Cd<sub>7</sub>ZnSe<sub>5</sub>Te<sub>3</sub> (No. 6), neutral native tellurium interstitial, simulation box of 32 atoms by DFT (LDA) → computed energy separation between the highest filled and lowest empty states 0.000 eV